formula, symmetry, method, density of states within about 0.4 eV of the Fermi level [states/eV per atom]
V8NiPd, Cmmm, HSE03, 0.982